{"compound": "zincblende GaAs", "space_group": "F-43m, no. 216", "system": "hydrogen at an interstitial site neighboring substitutional oxygen on the arsenic site (H_i–O_As), total magnetic moment 0 μB for q = +2 and 1 μB for q = +1", "method": "HISS", "remark": "one charge is never the lowest (negative U)", "ΔQ (+2/+1) [amu^½ Å]": 4.38, "max. atomic displacement, +2/+1 [Å]": 0.85}
{"compound": "P vacancy near the Al2O3/In-terminated InP(001) interface", "system": "4.9 Å into the InP from interface 2, the lower cation-terminated (001) face of InP against Al2O3, at a site bonded to 4 In", "method": "HSE06", "remark": "one site in one model; this method missed its lab check; includes rebonding", "ΔQ (+1/-1) [amu^½ Å]": 18.9}
{"compound": "A-type La2O3", "system": "substitutional antimony on the lanthanum site (Sb_La), M_tot = 1 μ_B at q = -1, M_tot = 0 μ_B at q = -2, metastable state at q = -2", "method": "DD-r2SCAN", "remark": "one charge is never the lowest (negative U)", "ΔQ (-1/-2) [amu^½ Å]": 3.80, "max. atomic displacement, -1/-2 [Å]": 0.29}
{"compound": "wurtzite GaN", "space_group": "P63mc", "system": "F on N's site next to S on N's site, net spin 1 μB at charge +2 and 0 μB at charge +1", "method": "HISS", "remark": "one charge is never the lowest (negative U); the pair isn't bound at some charges", "ΔQ (+2/+1) [amu^½ Å]": 3.73, "max. atomic displacement, +2/+1 [Å]": 0.46}
{"compound": "interface-adjacent O interstitial in the Al2O3/GaN(0001) heterostructure", "system": "0.1 Å into the amorphous Al2O3 from interface 2, the N face, (000-1), of GaN against Al2O3, bonded to 3 Al at charge 0, bonded to 3 Al at charge -2", "method": "HSE06", "remark": "one site in one model; a metastable level; includes a wider rearrangement of the stack; the defect moves or rebonds away from this site; not converged with the cell's size; its depth differs with its charge; this method missed its lab check; includes rebonding", "ΔQ (0/-1) [amu^½ Å]": 17.7}
{"compound": "interstitial H near the interface of amorphous HfO2 on amorphous SiO2", "system": "3.4 Å into the amorphous SiO2 from interface 1, bonded to 1 O at charge +1, bonded to 1 Si at charge -1", "method": "HSE06", "remark": "one site in one model; a metastable level; this method missed its lab check; includes rebonding", "ΔQ (+1/0) [amu^½ Å]": 11.1}
{"compound": "rutile SnO2", "space_group": "P42/mnm", "system": "C on O's site, net spin 0 μB at charge 0 and 1 μB at charge -1", "method": "HSE06", "remark": "one charge is never the lowest (negative U); a lower electronic state was found", "ΔQ (0/-1) [amu^½ Å]": 1.97, "max. atomic displacement, 0/-1 [Å]": 0.09}
{"compound": "α-Al2O3", "space_group": "R-3c", "system": "C on Al's site next to a vacancy of O, net spin 1 μB at charge 0 and 2 μB at charge -1", "method": "DD-r2SCAN", "remark": "it has rearranged away from the named sites; one charge is never the lowest (negative U); the same atoms are lower as another defect", "ΔQ (0/-1) [amu^½ Å]": 3.67, "max. atomic displacement, 0/-1 [Å]": 0.71}
{"compound": "low quartz (SiO2)", "system": "lithium at an interstitial site neighboring substitutional carbon on the oxygen site (Li_i–C_O), total magnetic moment 0 μB for q = +3 and 1 μB for q = +2", "method": "HSE06", "remark": "the same atoms are lower as another defect; one charge is never the lowest (negative U); the pair isn't bound at some charges; an unsure charge correction", "ΔQ (+3/+2) [amu^½ Å]": 1.69, "max. atomic displacement, +3/+2 [Å]": 0.16}
{"compound": "wurtzite ZnO", "space_group": "P63mc", "system": "Ga on Zn's site next to a vacancy of Zn, net spin 1 μB at charge 0 and 0 μB at charge -1", "method": "HSE06", "ΔQ (0/-1) [amu^½ Å]": 2.43, "max. atomic displacement, 0/-1 [Å]": 0.16}
{"compound": "bixbyite In2O3", "system": "nitrogen at an interstitial site (N_i), M_tot = 1 μ_B at q = +4, M_tot = 0 μ_B at q = +3, metastable state at q = +3", "method": "HSE06", "remark": "the same atoms are lower as another defect", "ΔQ (+4/+3) [amu^½ Å]": 3.27, "max. atomic displacement, +4/+3 [Å]": 0.27}
{"compound": "argutite (GeO2)", "system": "substitutional scandium on the germanium site (Sc_Ge), total magnetic moment 1 μB for q = 0 and 0 μB for q = -1", "method": "HISS", "ΔQ (0/-1) [amu^½ Å]": 2.37, "max. atomic displacement, 0/-1 [Å]": 0.17}